1. KAuCl4 in P21/c, +2.4% uniaxial strain along [010], other dimensions held: r2SCAN (remark: doubtful) hole mass (harmonic mean over directions) 3.037 m_e
2. rhombohedral B5AlN4P2 in R3, +1% isotropic strain within the (0001) plane: rSCAN hole mass (harmonic mean over directions) 0.828 m_e, energy relative to the unstrained cell 3.540 meV/atom, mean in-plane stress, positive in tension 6.500 GPa